Computed values

Within DD-PBE0 on HSE06 geometries, Mn on the Ge site (MnGe) in rutile GeO2 [P42/mnm, No. 136] (charge -1, spin 2, about D2h symmetry, nucleus: Ge with 6 O at 1.87 to 1.93 Å, 3.41 Å from the atom with the most spin, mean of 4 alike) (remark: the isotropic part lacks core polarization) is found to have an a_iso(⁷³Ge) of -1.11 MHz and a ⁷³Ge axial hyperfine parameter b (defined by A∥ = a + 2b) of -0.09 MHz.
gaseous SnMe3(iPr) (name: isopropyltrimethyltin) was studied in G0W0@ωB97X-D3(BJ)//ωB97X-D3(BJ), where its binding energy of the occupied level numbered 1 from the HOMO, degenerate sets counted once equals 9.2 eV.
Within rev-vdW-DF2 on r²SCAN+rVV10 geometries, the reaction Si-H + HCl → Si-Cl + H2 of one molecule with one Si-H bond in silicon-rich hydrogenated amorphous silicon nitride (SiN:H) with 13% H (modelled as Si52N56H16) (at one 1.48 Å bond picked as typical, with the attacked Si bonded to 1 H and 3 N, and the leaving H to 1 Si) (remark: not checked against measurements; the glass is a bond-switching model) is found to have a relative energy ΔE of the reactant complex (free gas + empty glass = 0) of -0.43 eV.
An ordered monolayer of the sulfonic acid C4H10O3S (R-SO3H → RSO3* + ½ H2, R = butyl) on pristine (110) face of RuAl (Γ = 3.99 molecules nm⁻², 1/cell) was studied in optB88-vdW on rev-vdW-DF2 geometries (remark: this kind of calculation missed its lab check; r2SCAN+rVV10's magnetism here may be an artefact; such changes were mostly too negative; noisy by about 0.05 eV), where its work function difference (coated minus uncoated) equals -0.61 eV.
Within G₀W₀@r²SCAN + r²SCAN relaxation energies, Y on the C site (YC) in Si2CN4 [Aea2, No. 41] (remark: less sure for a partly filled d or f shell; the host's gap may be too narrow; not converged with the cell's size; not checked against measurements) is found to have a transition level ε(0/-) measured from the VBM of 3.19 eV.
The Ti-N pair (TiHf–NO) in o-HfO2 [Pca21, No. 29] (charge 0, spin 1/2, on the O site with 3 Hf at a mean 2.10 Å, about C1 symmetry, nucleus: Ti with 1 N at 1.94 Å and 6 O at 2.03 to 2.28 Å, part of the defect, 1.94 Å from the atom with the most spin) was studied in r²SCAN on HSE06 geometries (remark: transition-metal guests' couplings missed their lab check; this charge is never the stable one; the electron may be partly the host's own; in a test radical the isotropic part was over 25% off the all-electron value), where its isotropic part of the ⁴⁷Ti hyperfine tensor equals 6.77 MHz and its axial component of the ⁴⁷Ti hyperfine tensor, (A∥ − a_iso)/2 equals 0.33 MHz.
Within r²SCAN with semicore states, a Ga atom (bonded to 4 O at 1.82 to 1.85 Å) in amorphous In-Ga-Zn oxide (In:Ga:Zn = 1:4:1) (defect-free, quenched sample 8) (remark: such values missed their lab check; a learned potential made the glass) is found to have a ⁷¹Ga C_Q of 12.7 MHz.
the gas-phase oxidative addition of PH3 to RhH(CO)3 to form RhH2(PH2)(CO)3 was studied in PBE0-D3(BJ)//ωB97X-D3(BJ) (remark: the same calculation in ωB97M-V missed its lab check on activation energies), where its enthalpy of activation at 298 K (singlet pathway, from separated reactants) equals -2.3 kJ mol⁻¹.
Within B3LYP-D4/C-PCM, the first transition state in the aqueous cleavage of the Si-C bond of Si(OH)2-CH2 in the ring Si(OH)2CH2(SiH2CH2) (a cluster model of SiC or SiCO) by HF2⁻ (3 further explicit waters, etchant at 1 mol/L, associative path; at this point: Si-F forms) is found to have a distance between the central Si and the leaving C of 1.890 angstrom, an imaginary frequency (absolute value) of 145 cm-1, a forming Si–F bond distance of 2.231 angstrom and an angle between the forming bond and the leaving-group bond of 86 deg.
A C atom (bonded to H and 2 C, and to Ru of the surface; one of 4 alike) of intact adsorbed HfCp2Cl2 on pristine Ru(0001) (adsorbed at an areal density of 0.99/nm²) was studied in RPBE ΔSCF on r²SCAN+rVV10 geometries (remark: not checked against measurements; partly dissociated, with a bond stretched by over 18%), where its core-level C 1s binding-energy shift (relative to C bonded to H, 2 C and Hf in gaseous HfCp2Cl2, after adding the adsorbate-free surface's work function) equals -1.37 eV.
Within TASK on r²SCAN geometries, MgZnO2 (Pmc21) with 12.5% of the Mg sites occupied by Sn (2.6×10²¹ cm⁻³) (neutral dopants arranged periodically in an ordered alloy, fixed undoped r2SCAN cell, without spin-orbit interaction) (remark: not checked against measurements; the host is distorted throughout the cell) is found to have a calculated average energy of the Sn s in-gap band measured from the valence-band maximum of 1.53 eV, a calculated bottom of the Sn s level in the gap, above the valence band edge of 1.24 eV, a calculated upper edge of the Sn s impurity band in the gap, above the VBM of 1.67 eV, an occupation of the in-gap Sn s state of 100 % and a Sn-projected weight of the Sn s-derived gap state of 30 %.
Within PBEsol with spin–orbit coupling + Landauer transport, the Σ9 (552)/(-1-12)[1-10] asymmetric tilt grain boundary in bcc Ta (remark: the same calculation in r2SCAN missed its lab check; may depend on the cell's size) is found to have an area-normalized resistance of 1.11 fΩ m², a mean reflection coefficient for electrons arriving from the (552) grain of 65.9 %, a mean reflection coefficient for electrons arriving from the (-1-12) grain of 66.3 % and a Landauer conductance per unit area of 0.5960 ×10¹⁵ S/m².
The vacancy-Ca pair (VO–CaGa) in beta-Ga2O3 (4 O around the Ga site (mean 1.84 Å) and 3 Ga around the O site (mean 1.91 Å), M = 1 μ_B for charge +2, 0 μ_B for charge +1, charge +1 in its metastable form) was studied in HISS (remark: such values missed their lab check), where its E_rel (q = +2, from the q = +1 geometry) equals 1.41 eV, its electron–phonon coupling strength (Huang–Rhys factor) in charge state +2, from the geometry of charge state +1 equals 39, its effective phonon energy at charge +2, +2/+1 configuration coordinate equals 31 meV, its E_rel (q = +1, from the q = +2 geometry) equals 1.57 eV, its electron–phonon coupling strength (Huang–Rhys factor) in charge state +1, from the geometry of charge state +2 equals 38 and its effective phonon energy at charge +1, +2/+1 configuration coordinate equals 37 meV.
Within rev-vdW-DF2, OsF6(cr) (molecular crystal, space group Pnma, Z = 4) (remark: this method missed its lab check on differences between like compounds; probably too high, as the crystal has no thermal expansion or disorder; the crystal's vibrations may need more k-points; the crystal's electronic state is unsure; a free molecule's electronic state is unsure) is found to have an entropy of sublimation at 298 K and 1 bar of 163 J/(mol K).
Within r²SCAN+rVV10//rev-vdW-DF2, the reaction MoH2Cp2* → MoH2(Cp)* + (Cp)* on Mo/Si-terminated tetragonal MoSi2(110) (remark: this method puts whole depositions too far uphill) is found to have a ΔE of reaction with adsorbates at infinite separation of -0.41 eV.
Within r2SCAN meta-GGA, a single C atom inserted into amorphous Ru80P20 (in one cell, at the highest saddle of the easiest endless path, with nearby atoms Ru 1.87, Ru 1.88, Ru 2.03, Ru 2.05 Å away) (remark: a learned potential made the glass) is found to have a partial charge on carbon from Bader analysis of -0.68 e, an est. partial vol. of C of 8.2 Å^3 and a max. host atom displacement (Ru moves most) of 0.53 angstrom.
C on the B site (CB) in hexagonal BN (at the measured lattice, charge -1, atom: N with 2 B at 1.43 Å and 1 C at 1.49 Å, 1.5 Å from the defect) was studied in HSE06 ΔSCF on r²SCAN geometries (remark: such values missed their lab check), where its ΔBE(N 1s) vs. defect-free bulk equals -1.16 eV.
the (11-20) 180° domain wall in wurtzite CuBr (armchair polarity inversion boundary) was studied in r2SCAN meta-GGA (remark: not checked against measurements; the functionals may have ended in unlike forms of the wall), where its domain wall formation energy per unit area equals 2.7 mJ/m².
Within ωB97X-D3(BJ), the reactant adduct in the vapor-phase protolysis step RhCl(CO)2 + CH3SH → Rh(CH3S)(CO)2 + HCl (multiplicity = 1) is found to have a separation of the hydrogen and chlorine atoms between which the reaction forms a bond of 2.74 angstrom and a Mayer bond order of the H–Cl bond formed in the reaction of 0.00.
Within DFT (PBEsol), a single Zn adatom on Cl-terminated Si(111) (one Cl per surface Si atom) (remark: the same calculation in r2SCAN+rVV10 missed its lab check on metal adatoms) is found to have an adatom adsorption energy, E_ads = E(slab+atom) − E(slab) − E(atom) of -0.048 eV.
Within PBEsol on HSE06 geometries, Hf on Al's site next to a vacancy of Al in wurtzite AlN [P63mc] (charge -1, spin 1/2, about C1 symmetry, nucleus: Al with 4 N at 1.87 to 1.89 Å, 1.89 Å from the atom with the most spin) (remark: the sign means little, as η is near 1) is found to have a ²⁷Al quadrupolar coupling constant of -4.03 MHz.
Within PBEsol (partly with r²SCAN force constants) + T-matrix, interstitial B in zinc-blende GaP [F-43m] (charge +1) (remark: not checked against measurements; the defect's scattering is probably a little low; a charged defect's resonance can depend on the cell's size; from a small supercell, whose images affect the defect strongly) is found to have a lowest resonant phonon-scattering frequency, sharp or broad, from the scattering phase shifts of 1.4 THz.
the gas-phase oxidative addition Ir(Me-amd)(CO) + SiH2Cl2 → Ir(Me-amd)(SiH2Cl)Cl(CO) (Me-amd: N,N'-dimethylacetamidinate) was studied in PW6B95-D3(BJ)//ωB97X-D3(BJ) (remark: the same calculation in ωB97M-V missed its lab check on transition metals' reaction enthalpies), where its 298 K reaction enthalpy equals -202.3 kJ mol⁻¹.
a Ge dangling bond (backed by two Ge and one O) near the interface of SiO2 on Ge(001) (0.6 Å into the Ge from interface 1, total charge 0, reaction: Ge• + HCl → Ge-Cl + H) was studied in LC-ωPBE (remark: one path at one site in one model; a route with other bond changes is lower; the released atom ends up bonded, not free; an end point may not be fully relaxed; may include a change elsewhere in the stack; more than one step, with one saddle converged; the path dips below its start; not checked against measurements), where its E_a,fwd equals 1.78 eV.